Calculated properties

hexagonal tungsten monocarbide in P-6m2, vacancy-assisted beryllium migration, on the W sublattice, in a pair with one W vacancy by r2SCAN meta-GGA => Bader charge on Be at the saddle point 1.65 e, m_Be at the TS 0 μ_B, defect relaxation volume in the saddle-point configuration -1.4 Å³, nearest beryllium-carbon distance at the transition state 1.93 Å
wurtzite aluminium nitride, pair made of a substitutional beryllium impurity at the aluminum site and a substitutional carbon impurity at the nitrogen site, charge 0, atom: Be with 3 N at 1.72 Å, part of the defect by r2SCAN meta-GGA => ground-state q_Bader(Be) 1.68 e